Computed values

rev-vdW-DF2 run on the reaction BH2* → BH* + H* on Ru(0001) finished: B-H distance in the transition state (breaking bond) = 2.13 Å, magnitude of the transition state's imaginary frequency (rigid slab) = 282 cm-1, net Bader charge on the adsorbate in the transition state = -0.12 e, zero-point correction to the forward barrier = -0.08 eV